Calculated properties

InNbS2 (P-6m2), r2SCAN structure / DFT (PBEsol) / product of bulk resistivity and electron mean free path for current along a, with constant mean free path 23.1 ×10⁻¹⁶ Ω m² / ρλ along the c axis at constant λ 36.1 ×10⁻¹⁶ Ω m² / ρ0λ from the directionally averaged conductivity in the constant-mean-free-path approximation 26.3 ×10⁻¹⁶ Ω m²
bcc W, r2SCAN structure / hybrid DFT (HSE06) / resistivity–mean free path product, constant-λ approximation 9.96 ×10⁻¹⁶ Ω m²
ScRu6P4 (P-6m2), r2SCAN structure / hybrid DFT (HSE06) / product of bulk resistivity and electron mean free path for current along a, with constant mean free path 50.3 ×10⁻¹⁶ Ω m² / ρλ along the c axis at constant λ 9.49 ×10⁻¹⁶ Ω m² / ρ0λ from the directionally averaged conductivity in the constant-mean-free-path approximation 20.7 ×10⁻¹⁶ Ω m²
ZrAu4 (Pnma), r2SCAN structure, axes b < a < c / hybrid DFT (HSE06) / product of bulk resistivity and electron mean free path for current along a, with constant mean free path 24.7 ×10⁻¹⁶ Ω m² / resistivity–mean free path product for transport along b, constant-λ approximation 15.8 ×10⁻¹⁶ Ω m² / ρλ along the c axis at constant λ 26.8 ×10⁻¹⁶ Ω m² / ρ0λ from the directionally averaged conductivity in the constant-mean-free-path approximation 21.3 ×10⁻¹⁶ Ω m²
SrPtSb (P-6m2), r2SCAN structure / DFT (r2SCAN) (remark: without dispersion, so weakly bound layers or chains may lie too far apart) / product of bulk resistivity and electron mean free path for current along a, with constant mean free path 13.5 ×10⁻¹⁶ Ω m² / ρλ along the c axis at constant λ 28.9 ×10⁻¹⁶ Ω m² / ρ0λ from the directionally averaged conductivity in the constant-mean-free-path approximation 16.4 ×10⁻¹⁶ Ω m²
rock salt TaC (Fm-3m) / r2SCAN + SOC (remark: not checked against measurements; the phonons aren't converged) / resistivity–mean free path product, constant-λ approximation 7.02 ×10⁻¹⁶ Ω m²
CaNiN (P42/mmc) / hybrid DFT (HSE06) (remark: not checked against measurements; this method has a lower state, which isn't used) / product of bulk resistivity and electron mean free path for current along a, with constant mean free path 9.25 ×10⁻¹⁶ Ω m² / ρλ along the c axis at constant λ 542 ×10⁻¹⁶ Ω m² / product of bulk resistivity and electron mean free path, averaged over current directions, with constant mean free path 13.8 ×10⁻¹⁶ Ω m²
La7Ni16 (I-42m), r2SCAN structure / DFT (r2SCAN) / product of bulk resistivity and electron mean free path for current along a, with constant mean free path 33.4 ×10⁻¹⁶ Ω m² / ρλ along the c axis at constant λ 30.3 ×10⁻¹⁶ Ω m² / ρ0λ from the directionally averaged conductivity in the constant-mean-free-path approximation 32.3 ×10⁻¹⁶ Ω m²
MnP-type RhGe, r2SCAN structure, axes b < a < c / DFT (PBEsol) / product of bulk resistivity and electron mean free path for current along a, with constant mean free path 33.3 ×10⁻¹⁶ Ω m² / resistivity–mean free path product for transport along b, constant-λ approximation 7.78 ×10⁻¹⁶ Ω m² / ρλ along the c axis at constant λ 18.6 ×10⁻¹⁶ Ω m² / ρ0λ from the directionally averaged conductivity in the constant-mean-free-path approximation 14.1 ×10⁻¹⁶ Ω m²
Pt3Bi2Se2 (I213), r2SCAN structure / r2SCAN + SOC / resistivity–mean free path product, constant-λ approximation 38.6 ×10⁻¹⁶ Ω m²
Nb7P4 (C2/m), r2SCAN structure, axes b < c < a / r2SCAN + SOC / ρ0λ from the directionally averaged conductivity in the constant-mean-free-path approximation 21.9 ×10⁻¹⁶ Ω m²
LuB4 (P4/mbm), r2SCAN structure / r2SCAN + SOC / product of bulk resistivity and electron mean free path for current along a, with constant mean free path 40.7 ×10⁻¹⁶ Ω m² / ρλ along the c axis at constant λ 18.2 ×10⁻¹⁶ Ω m² / ρ0λ from the directionally averaged conductivity in the constant-mean-free-path approximation 28.8 ×10⁻¹⁶ Ω m²
ScPt2In (Fm-3m), r2SCAN structure / LAK (remark: the lattice has imaginary phonons at 295 K in one or more functionals) / resistivity–mean free path product, constant-λ approximation 9.52 ×10⁻¹⁶ Ω m²
LiPd (P-6m2), r2SCAN structure / LAK / product of bulk resistivity and electron mean free path for current along a, with constant mean free path 9.38 ×10⁻¹⁶ Ω m² / ρλ along the c axis at constant λ 31.0 ×10⁻¹⁶ Ω m² / ρ0λ from the directionally averaged conductivity in the constant-mean-free-path approximation 12.2 ×10⁻¹⁶ Ω m²
L12 PdCu3 (Pm-3m) / hybrid DFT (HSE06) (remark: not checked against measurements) / resistivity–mean free path product, constant-λ approximation 8.77 ×10⁻¹⁶ Ω m²
α′-Ag3In (Pm-3m) / RPBE (remark: not checked against measurements) / resistivity–mean free path product, constant-λ approximation 9.50 ×10⁻¹⁶ Ω m²
LaPdSb2 (P4/nmm), r2SCAN structure / DFT (r2SCAN) (remark: without dispersion, so weakly bound layers or chains may lie too far apart) / product of bulk resistivity and electron mean free path for current along a, with constant mean free path 13.3 ×10⁻¹⁶ Ω m² / ρλ along the c axis at constant λ 62.1 ×10⁻¹⁶ Ω m² / ρ0λ from the directionally averaged conductivity in the constant-mean-free-path approximation 18.1 ×10⁻¹⁶ Ω m²
β-brass (CuZn) (Pm-3m) / LAK (remark: not checked against measurements) / resistivity–mean free path product, constant-λ approximation 7.19 ×10⁻¹⁶ Ω m²
TaNiAs (Pnma), r2SCAN structure, axes b < a < c / LAK / product of bulk resistivity and electron mean free path for current along a, with constant mean free path 44.9 ×10⁻¹⁶ Ω m² / resistivity–mean free path product for transport along b, constant-λ approximation 50.4 ×10⁻¹⁶ Ω m² / ρλ along the c axis at constant λ 52.2 ×10⁻¹⁶ Ω m² / ρ0λ from the directionally averaged conductivity in the constant-mean-free-path approximation 49.0 ×10⁻¹⁶ Ω m²
Heusler LiNi2Sn / RPBE (remark: not checked against measurements; the lattice has imaginary phonons at 295 K in one or more functionals) / resistivity–mean free path product, constant-λ approximation 7.61 ×10⁻¹⁶ Ω m²
CaNi2Ge2 (I4/mmm), r2SCAN structure / DFT (PBEsol) / product of bulk resistivity and electron mean free path for current along a, with constant mean free path 9.05 ×10⁻¹⁶ Ω m² / ρλ along the c axis at constant λ 11.3 ×10⁻¹⁶ Ω m² / ρ0λ from the directionally averaged conductivity in the constant-mean-free-path approximation 9.70 ×10⁻¹⁶ Ω m²
Li2AgAl (F-43m) / TASK (remark: not checked against measurements) / resistivity–mean free path product, constant-λ approximation 8.90 ×10⁻¹⁶ Ω m²
MnP-type IrSi (Pnma), r2SCAN structure, axes b < a < c / DFT (PBEsol) (remark: the lattice has imaginary phonons at 295 K in one or more functionals) / product of bulk resistivity and electron mean free path for current along a, with constant mean free path 60.1 ×10⁻¹⁶ Ω m² / resistivity–mean free path product for transport along b, constant-λ approximation 8.11 ×10⁻¹⁶ Ω m² / ρλ along the c axis at constant λ 24.2 ×10⁻¹⁶ Ω m² / ρ0λ from the directionally averaged conductivity in the constant-mean-free-path approximation 16.6 ×10⁻¹⁶ Ω m²
LuNi4As2 (P42/mnm), r2SCAN structure / DFT (r2SCAN) / product of bulk resistivity and electron mean free path for current along a, with constant mean free path 23.0 ×10⁻¹⁶ Ω m² / ρλ along the c axis at constant λ 11.1 ×10⁻¹⁶ Ω m² / ρ0λ from the directionally averaged conductivity in the constant-mean-free-path approximation 17.0 ×10⁻¹⁶ Ω m²